Computed values

With rev-vdW-DF2, we obtain for the CoSi$_{2}$(110) slab with one Br atom substituted at the Co site 1.9 Å below its Co/Si-terminated surface (remark: this method missed its lab check on pure metals; metastable, as the impurity lies over 1 eV lower away from the site) a substitution energy with Br referenced to HBr(g) − ½ H$_{2}$(g) and Co to ferromagnetic bulk Co of 3.51 eV and a segregation energy E$_{seg}$ with respect to the same type of site at a depth of 3.8 Å (negative if this site is favoured) of -0.52 eV.

With BEEF-vdW on rescaled rev-vdW-DF2 geometries, we obtain for the CoSi(100) slab with one Hf atom substituted at the Co site 0.1 Å below its Co/Si-terminated surface (remark: the same calculation in rev-vdW-DF2 missed its lab check on pure metals; the clean slab may be magnetic) a ΔE for host + Hf(s) → host with Hf replacing one Co + Co(s, ferromagnetic) of 0.70 eV.

With BEEF-vdW on rescaled rev-vdW-DF2 geometries, we obtain for B_Mo in the outermost atomic layer of Mo(110) (remark: the same calculation in rev-vdW-DF2 missed its lab check on pure metals) a substitutional incorporation energy (B source: gaseous BH$_{3}$ minus 3/2 H$_{2}$, Mo sink: crystalline Mo) of -0.31 eV and a segregation energy E$_{seg}$ with respect to the same type of site at a depth of 4.4 Å (negative if this site is favoured) of -1.35 eV.

Calculations on one arsenic atom incorporated on the molybdenum sublattice of Mo$_{3}$Si at 1.5 Å below the silicon-terminated (110) face (As moves off-site on relaxation) with rev-vdW-DF2 (remark: this method missed its lab check on pure metals) yield a substitutional incorporation energy (As source: gaseous AsH$_{3}$ minus 3/2 H$_{2}$, Mo sink: crystalline Mo) of -0.27 eV and a segregation energy E$_{seg}$ with respect to the same type of site at a depth of 4.1 Å (negative if this site is favoured) of -1.20 eV.

Calculations on Cl in place of one Si atom in the top plane of the Si-terminated C49-TiSi2(021) surface (axes a < c < b, Cl relaxes off the site) with r2SCAN+rVV10 on rescaled rev-vdW-DF2 geometries (remark: the same calculation in rev-vdW-DF2 missed its lab check on pure metals; the real surface would probably be partly covered by its own adatoms) yield an E$_{f}$(Cl_Si) vs. HCl(g) − 0.5 H$_{2}$(g) and solid Si of -1.62 eV and a segregation energy E$_{seg}$ with respect to the same type of site at a depth of 5.4 Å (negative if this site is favoured) of -4.45 eV.

Calculations on substitutional Sb at the Si site 0.3 Å below the Ni/Si-terminated NiSi(111) surface (cell edges b₀ < a₀ < c₀) with r2SCAN+rVV10 on rescaled rev-vdW-DF2 geometries (remark: the same calculation in rev-vdW-DF2 missed its lab check on pure metals) yield a substitutional incorporation energy (Sb source: gaseous SbH$_{3}$ minus 3/2 H$_{2}$, Si sink: crystalline Si) of -1.77 eV and a segregation energy E$_{seg}$ with respect to the same type of site at a depth of 4.9 Å (negative if this site is favoured) of -1.93 eV.

With BEEF-vdW on rescaled rev-vdW-DF2 geometries, we obtain for the Rh(111) slab with a single F-for-Rh substitution at 4.3 Å depth (remark: the same calculation in rev-vdW-DF2 missed its lab check on pure metals) an E$_{f}$(F_Rh) vs. HF(g) − 0.5 H$_{2}$(g) and solid Rh of 3.67 eV.

With BEEF-vdW on rescaled rev-vdW-DF2 geometries, we obtain for one S atom filling a single Mo vacancy 3.1 Å beneath the Si-terminated (112) facet of tetragonal-phase MoSi$_{2}$ (S moves off-site on relaxation) (remark: the same calculation in rev-vdW-DF2 missed its lab check on pure metals) a substitutional formation energy E$_{f}$ (μ_S from gaseous H$_{2}$S minus H$_{2}$, μ_Mo from bulk solid Mo) of 4.15 eV and a segregation energy E$_{seg}$ with respect to the same type of site at a depth of 5.0 Å (negative if this site is favoured) of -0.80 eV.

Calculations on one oxygen atom incorporated on the silicon sublattice of ScSi at 5.4 Å below the scandium-terminated (010) face (axes c < a < b, O relaxes off the site) with RPBE on rescaled rev-vdW-DF2 geometries (remark: the same calculation in rev-vdW-DF2 missed its lab check on pure metals) yield a substitutional formation energy E$_{f}$ (μ_O from gaseous H$_{2}$O minus H$_{2}$, μ_Si from bulk solid Si) of 0.46 eV.

With rev-vdW-DF2, we obtain for one zinc atom incorporated on the niobium sublattice of NbSi$_{2}$ at 3.3 Å below the silicon-terminated (10$\bar{1}$2) face (remark: this method missed its lab check on pure metals) a substitution energy E$_{sub}$ (Zn on the Nb site, elemental solid reference states) of 3.13 eV and a segregation energy E$_{seg}$ with respect to the same type of site at a depth of 4.1 Å (negative if this site is favoured) of -0.48 eV.

With rev-vdW-DF2, we obtain for the Cu(100) slab with a single Ag-for-Cu substitution at 5.4 Å depth (remark: this method missed its lab check on pure metals) a substitution energy E$_{sub}$ (Ag on the Cu site, elemental solid reference states) of 0.41 eV.

Calculations on B in place of one Pt atom 4.0 Å below the Si-terminated PtSi(011) surface (axes b < a < c, B relaxes off the site) with r2SCAN+rVV10 on rescaled rev-vdW-DF2 geometries (remark: the same calculation in rev-vdW-DF2 missed its lab check on pure metals) yield a substitutional incorporation energy (B source: gaseous BH$_{3}$ minus 3/2 H$_{2}$, Pt sink: crystalline Pt) of 1.62 eV.